compound & space group & system & method & remark & result & experiment \\
\hline
Cd3S2Se & R3m, rhombohedral & - & MACE-MPA-0 (machine-learned potential) & - & volume 27.6 Å3/atom & - \\
MgSTe4Zn4 & I-4m2, tetragonal & +1.5% strain applied along the [110] axis & PBEsol & - & directionally averaged hole effective mass (harmonic mean) 0.249 mₑ; E(ε) − E(0) 0.706 meV/atom; uniaxial stress (+ tensile, − compressive) 0.592 GPa & - \\
Mg6O8Sn & Fm-3m, cubic & under biaxial strain of -1.5% in the (001) plane & HSE06 & - & calculated smallest valence-to-conduction band gap at the same k-point 5.635 eV; E(ε) − E(0) 4.225 meV/atom; average in-plane stress (tensile positive) -4.278 GPa & - \\
CuAlSe2 & R3m & - & HSE06 & doubtful: it includes the strain energy of another functional's geometry & E_form -0.71 eV per atom & - \\
Fe & Fm-3m & spins tetrahedral & AM05 & - & magnetic moment per atom 0.00 Bohr magnetons per atom & Fe (Im-3m): saturation moment per atom = 2.216 μB (near 0 K) \\
Au3Fe2Ir2Pt & Pmmm, orthorhombic & +1.6% biaxial (010) strain at constant perpendicular cell length & PBEsol & - & near-Fermi-level density of states (DOS, window half-width ≈ 0.2 eV) 1.009 states/eV per atom; electron spin polarization in an energy window around EF -49.68 %; largest local magnetic moment (spin contribution) 3.199 Bohr magnetons; E(ε) − E(0) 10.75 meV/atom; average in-plane stress (tensile positive) 7.157 GPa & - \\
Ce2In2La & Imm2, orthorhombic & - & MS-PBEl & - & magnetic moment per atom 0.38 Bohr magnetons per atom & - \\
CoGa5U & P4/mmm, tetragonal & +2% strain applied along the [001] axis & PET-OMat-S (machine-learned potential) & without LO-TO splitting & maximum zone-center phonon frequency (no LO-TO splitting) 243 cm^-1 & - \\
Nb3Se8V & P-6m2, hexagonal & - & r2SCAN+D3(BJ) & - & B0 44 GPa & - \\
CGe2Si2 & Imm2, orthorhombic & - & TM & doubtful: it includes the strain energy of another functional's geometry & E_form 0.36 eV per atom & - \\
Ca3Ga2O6 & I4/mmm, tetragonal & +1% strain applied along the [100] axis & GW (G0W0@PBE) & - & R at 589 nm 9.438 %; 589 nm refractive index 1.887; optical extinction coefficient at a wavelength of 589 nm 0.000; 193 nm refractive index 2.183; optical extinction coefficient at a wavelength of 193 nm 0.236 & - \\
MgCdBe2Te4 & P3m1 & - & HSE06 & - & calculated smallest valence-to-conduction band gap at the same k-point 2.381 eV; directionally averaged hole effective mass (harmonic mean) 0.363 mₑ & - \\
Cu7Rh & Fm-3m, cubic & under biaxial strain of -2% in the (001) plane & GFN1-xTB (tight binding) & - & E(ε) − E(0) 2.136 meV/atom; average in-plane stress (tensile positive) -1.698 GPa & - \\
B7N2P5 & I-4m2, tetragonal & - & AM05 & - & calculated smallest valence-to-conduction band gap at the same k-point 0.438 eV & - \\
AgO4SbZn & I-4, tetragonal & - & AM05 & - & calculated energy band gap 0.24 eV & - \\
Sn3SSe3Te2 & P3m1 & - & TM & doubtful: it includes the strain energy of another functional's geometry & E_form -0.34 eV per atom & - \\